Calculated properties

DFT (PBEsol) gives the band of the scissor of CH2 bonded to two C (mixed with the antisymmetric deformation of CH3 bonded to C; one mode per cell) at the reacting site after the step Si-H* + Si(nPr)Cl3 → Si-Si(nPr)Cl2* + HCl on hydrogen-terminated silicon (100)-(2×1) with one hydrogen atom at each end of every dimer (cell area 1.2 nm²) (remark: not checked against measurements; the product may have lower forms; rough, from few k-points) an infrared intensity (per cell, summed over both in-plane directions) of 26 km/mol.

PBE0-D3(BJ)//ωB97X-D3(BJ) predicts that CoF⁻ formation through loss of neutral NH2 in DEA to gaseous CoF(NH2) (remark: not checked against measurements) has a thermochemical threshold energy at 0 K of 2.05 eV.

ωB97X-D3(BJ) gives gaseous GaH(OiPr)⁺ (singlet, cation of: hydrido(isopropoxo)gallium) a zero-point energy of 2.866 eV.

DFT (PBEsol) predicts that the 180° domain wall on (11-20) in R3c LiNbO3 (Y wall, both axes perpendicular to the polar direction strained by +2%) has a wall width 2ξ of a tanh profile of 2.6 Å.

HSE06 on r2SCAN geometries gives an O atom (bonded to 3 In; 3.36 Å from the defect) at an O vacancy holding one H (charge -1; as H on metal; the missing O was bonded to 4 In; nearest metals Ga at 1.6 Å, In at 2.2 Å, In at 2.3 Å, In at 2.6 Å and In at 3.7 Å) in amorphous InGaO_x (In/Ga = 3/1) (remark: such values missed their lab check; a learned potential made the glass; it may ionize in a larger cell; metals trap two of the electrons, and in HSE06 such forms are almost never as stable as charge +1) a quadrupole coupling C_Q of ¹⁷O of 4.14 MHz.

r2SCAN+rVV10 gives Ba:ZrO2 in the antipolar Pbca phase, 3.12 cation% Ba, with compensating V_O on 1.56% of O sites (lattice-matched to the polar phase's (001) plane under +1% biaxial strain, own minimum-energy orientation, cation disorder from a single Zr31BaO63 SQS) (remark: not checked against measurements) a shortest edge of the pseudocubic cell of 5.009 Å, a middle edge of the pseudocubic cell of 5.113 Å and a longest edge of the pseudocubic cell of 5.344 Å.

r2SCAN+rVV10//rev-vdW-DF2 predicts that Cu(hfac)2 adsorbed on Al-terminated θ-CuAl2(001) precovered with 1.6 CH3CH(CH2)CH3 per nm² (1.83 nm² cell, hfac: hexafluoroacetylacetonate) (remark: the same calculation in rev-vdW-DF2 missed its lab check on clean surfaces; the surface itself rearranges; an adsorbed state may be short-lived; it may split as it lands; the layer has a lower arrangement that the search missed) has an adsorption energy (negative if bound) of -6.69 eV and a change in adsorption energy from the clean surface (positive if weaker) of -0.18 eV.

B2GP-PLYP-D3(BJ)//ωB97X-D3(BJ) gives gaseous CFBr3 (name: tribromofluoromethane) a vertical ionization energy of 10.41 eV.

hybrid DFT (HSE06) predicts that V_O defect in the interface region of Al2O3 on Al0.25Ga0.75N(0001) (4.7 Å deep in a-Al2O3 on N-face Al0.25Ga0.75N (000-1), interface 2, 3 Al neighbours) (remark: one site in one model; a lower structure may be missing; this method missed its lab check; includes rebonding) has a vertical level above valence band of Al0.25Ga0.75N (charge +2 to +1) of 4.08 eV, a relaxation energy after the vertical transition (charge +2 to +1) of 1.29 eV, a vertical level above valence band of Al0.25Ga0.75N (charge +1 to +2) of 1.11 eV, a relaxation energy after the vertical transition (charge +1 to +2) of 1.68 eV and a mass-weighted displacement ΔQ between the charge states (+2/+1) of 3.5 amu^½ Å.

PBEsol ΔSCF on r2SCAN+rVV10 geometries predicts that a surface Ge atom (bonded to H and 2 Ge, and to C of the adsorbate; 1.4 Å below the adsorbate-free surface's top heavy atom) beside reacted CO2 (inserted into a surface Ge-Si bond) on Si0.5Ge0.5(100) surface with OH bound to the Si atom and H to the Ge atom of each dimer, on alternating sides of the row (coverage 0.82 × 10¹⁴ cm⁻²) (remark: one random arrangement of the alloy; a 3p hole stands in for the 3d one; other products may be lower) has a core-level Ge 3d5/2 binding energy (from the vacuum level of the adsorbate-free surface, calibrated to one measured line) of 33.85 eV and a core-level Ge 3d5/2 binding-energy shift (relative to the substrate's own line) of 0.48 eV.

DFT (r2SCAN) gives an H atom (neighbours In at 1.94 Å (which has 5 O), In at 2.03 Å (5 O); nearest O at 2.48 and 2.59 Å) at an O vacancy holding one H (charge +1; as H on metal; the missing O was bonded to 4 In; nearest metals In at 2.0 Å, In at 2.1 Å, In at 2.4 Å, In at 2.4 Å and In at 3.7 Å) in amorphous form of In2O3 (remark: such values missed their lab check, which had only other elements; a learned potential made the glass) a quadrupole coupling C_Q of ²H of 0.045 MHz and a field-gradient asymmetry η of 0.15.

r2SCAN+rVV10 predicts that SiCl4 adsorbed on the bare (0001) facet of Ru (coverage 0.99 per nm², reacted: split into SiCl3 (on Ru) and Cl (on Ru), 1 Si-Cl bond opened) (remark: this method missed its lab check; other products may be lower) has a reactive adsorption energy from the gas (negative if exothermic) of -3.33 eV.

scalar-relativistic r2SCAN gives a pair of neutral In and W atoms in vacuum (zero of energy at infinitely separated atoms, lowest electronic state obtained) (remark: not checked against measurements) an interaction energy (0.4 Å apart) of 8047.4 eV, an interaction energy (0.45 Å apart) of 5550.2 eV, an interaction energy (0.5 Å apart) of 3939.1 eV, an interaction energy (0.6 Å apart) of 2140.2 eV, an interaction energy (0.7 Å apart) of 1225.6 eV and an interaction energy (0.8 Å apart) of 718.4 eV.

hybrid DFT (HSE06) gives a Ga atom (bonded to 3 N at 1.88 Å; 2.0 Å from the defect's centre; 3.5 Å into the GaN from the interface at the N face (000-1) of GaN) at interstitial H (charge +1; 5.4 Å into the GaN from the interface at the N face (000-1) of GaN) in a stack of pseudomorphic Al0.25Ga0.75N/GaN(0001) (remark: one small model of the interface; the alloy is an ordered stand-in) an intrinsic-atomic-orbital (IAO) charge of Ga (ground state) of 0.86 e.

rev-vdW-DF2 predicts that AlH(CH3)Br adsorbed on Al/Sc-terminated Al3Sc(111) (remark: this method missed its lab check; some starts fell apart, so it may be short-lived) has an adsorption energy (negative if bound) of -1.80 eV and a formation energy (against Al(s), HBr(g), CH4(g) and H2(g)) of -1.81 eV.

r2SCAN+rVV10 predicts that polar orthorhombic (Pca21) ZrO2 with Ge on 6.25% of the cation sites ((001) film at -3% biaxial strain, one quasi-random Zr30Ge2O64 cell) has a density of 6.244 g/cm³ and an effective polar phonon frequency of 320 cm-1.

DFT (r2SCAN) predicts that polar orthorhombic (Pca21) Hf0.5Zr0.5O2 ((001) film at 0% biaxial strain, one quasi-random Hf16Zr16O64 cell) (remark: not checked against measurements) has a calculated band gap of 4.58 eV.

ωB97M-V//ωB97X-D3(BJ) predicts that gaseous BMeEt (name: ethyl(methyl)boron) has a B 2p share of the orbital emptied by vertical ionization of 57 %, a B 2s share of the orbital emptied by vertical ionization of 15 %, a H 1s share of the orbital emptied by vertical ionization of 13 %, a C 2p share of the orbital emptied by vertical ionization of 5 %, a share of the orbital emptied by vertical ionization that lies outside the free atoms' occupied shells of 8 % and a root-mean-square radius of the orbital emptied by vertical ionization of 1.6 Å.

r2SCAN+rVV10 gives the reaction Ga (adatom) + Si (top layer) → Ga (top layer) + Si (adatom) (an adatom's exchange into the top layer) on clean Si(001)-2x1 (2.36 nm² surface cell) (remark: a bare dimer is flat rather than buckled in some state) a zero-point correction to the activation barrier of -0.02 eV and a zero-point correction to the reaction energy of 0.00 eV.

DFT (r2SCAN) gives P at the Σ5 (310)[001] symmetric tilt grain boundary in bcc Mo (substituting for Mo 1.2 Å from the boundary plane, one solute atom per 0.78 nm²) (remark: this method missed its lab check) a segregation energy from a substitutional site in bulk Mo (negative if bound) of -1.26 eV.

HSE06 ΔSCF on r2SCAN+rVV10 geometries gives an N atom (in C2H6NSn; bonded to 2 C and Sn) of the adsorbed product of the step O-H* + (O)2Sn(NMe2)2* → (O)3Sn(NMe2)* + HNMe2 (earlier: Sn(NMe2)4 binds at O-H and loses NMe2 as HNMe2, then the grafted group loses NMe2 as HNMe2 to another O-H) on a-SiO2 (4.1 OH/nm²) (coverage 0.69 × 10¹⁴ cm⁻²) (remark: its lab check passed, but had no case like this; one small patch, and a learned potential made the glass; the surface is metastable, as it has a lower form; the product may have lower forms) a core-level N 1s binding energy (from the vacuum level of the adsorbate-free surface, calibrated to one measured line) of 404.44 eV.

transition-state theory on optB88-vdW//r2SCAN+rVV10 gives HfI4 adsorbed on a full inhibitor layer of acetylacetone (enol) (bound by Hacac + OH* → C5H7O2* + H2O; 3.3 per nm²), less one molecule per cell, on a-HfO2 (6.7 OH/nm²) (1.19 nm² supercell) (remark: not checked against measurements; one patch of a glass that a learned potential made; with estimated vibrations) a Arrhenius activation energy of molecular desorption (250 °C) of 1.32 eV, a log10 of the rate constant of molecular desorption in s⁻¹ (150 °C) of 2.8, a log10 of the rate constant of molecular desorption in s⁻¹ (250 °C) of 5.8 and a log10 of the rate constant of molecular desorption in s⁻¹ (350 °C) of 7.8.

r2SCAN+rVV10 predicts that the polar Pca2₁ phase of HfO2 with 9.38 cat.% Ni and compensating vacancies on 4.69% of O sites (σ = 0, single SQS configuration, Hf29Ni3O61) has a mean static permittivity (at fixed strain) of 20.5, a static permittivity along the long axis a (at fixed strain) of 18.1, a static permittivity along b (at fixed strain) of 21.4 and a static permittivity along the polar axis c (at fixed strain) of 22.1.

PBE0-D3(BJ)//ωB97X-D3(BJ) predicts that Br-atom loss on electron ionization of gaseous SiClBr3 (products: SiClBr2⁺ + Br + 2 e⁻) (remark: not checked against measurements) has a thermochemical threshold energy at 0 K of 11.49 eV.

DFT (r2SCAN) predicts that a Ga atom (bonded to 5 O; 3.73 Å from the defect) at interstitial H (charge +1; as a hydroxyl; nearest metals Ga at 2.3 Å, Ga at 2.6 Å, Ga at 2.7 Å, Ga at 2.8 Å and Ga at 2.9 Å) in amorphous form of Ga2O3 (remark: such values missed their lab check; a learned potential made the glass; includes a lasting rearrangement of the glass) has a quadrupole coupling C_Q of ⁷¹Ga of 18.0 MHz and a field-gradient asymmetry η of 0.31.

scalar-relativistic PBE0 predicts that a pair of neutral Ne and Fe atoms in vacuum (zero of energy at infinitely separated atoms, lowest electronic state obtained) (remark: not checked against measurements) has an interaction energy (1.6 Å apart) of 2.889 eV, an interaction energy (1.8 Å apart) of 1.362 eV, an interaction energy (2 Å apart) of 0.745 eV, an interaction energy (2.2 Å apart) of 0.456 eV, an interaction energy (2.4 Å apart) of 0.290 eV and an interaction energy (2.6 Å apart) of 0.181 eV.

r2SCAN-D4//ωB97X-D3(BJ) predicts that the gas-phase dissociative electron attachment e⁻ + Si(NHMe) → Si + NHMe⁻ (remark: not checked against measurements) has a thermochemical threshold energy at 0 K of 3.79 eV.

scalar-relativistic r2SCAN gives an isolated pair of neutral Ar and Nb atoms (lowest electronic state found, spin-unrestricted) an expectation value of S² (2 Å apart) of 8.75, an expectation value of S² (2.2 Å apart) of 8.75, an expectation value of S² (2.4 Å apart) of 8.75, an expectation value of S² (2.6 Å apart) of 8.75 and an expectation value of S² (2.8 Å apart) of 8.75.

transition-state theory on r2SCAN+rVV10 predicts that MoCl5 adsorbed on a full inhibitor layer of N,N-dimethylaniline (bound by PhNMe2 → C8H10N* + ½ H2; 2.0 per nm²) on clean W(110) surface (supercell area 1.48 nm², p_gas = 10 Pa) (remark: not checked against measurements; the adsorbed precursor is ionized, so this holds only at about one per cell; with estimated vibrations) has a log10 of the equilibrium fractional coverage by the intact molecule, ignoring reactions (400 °C) of 0.0.

rev-vdW-DF2 gives Rh4F20(cr) (molecular crystal, space group P21/c, Z = 2 in the primitive cell) a density of 4.031 g/cm³ and a lattice constant along the unique axis of 9.839 Å.

LAK + Landauer transport predicts that Ru_Al at the Σ7 (321)[-111] STGB in CsCl-type RuAl (number of solute atoms per unit GB area = 1.0 nm⁻²) (remark: the same calculation in r2SCAN missed its lab check on pure metals' clean boundaries; may not be converged) has a specific resistance added to the clean boundary's of 0 fΩ m², a specific resistance of 1.18 fΩ m², a mean electron reflection probability of 61.7 % and a Landauer conductance per area of 0.5216 ×10¹⁵ S/m².

LAK on r2SCAN geometries gives an O atom (bonded to 3 In and 1 Zn; 3.54 Å from the defect) at an O vacancy (charge 0; the missing O was bonded to 2 In and 1 Ga; nearest metals Ga at 1.6 Å, In at 1.8 Å, In at 2.4 Å, Ga at 3.3 Å and Zn at 3.4 Å) in amorphous InGaZnO4 (cooled at 3 K/ps) (remark: such values missed their lab check; a learned potential made the glass) a quadrupole coupling C_Q of ¹⁷O of -2.44 MHz.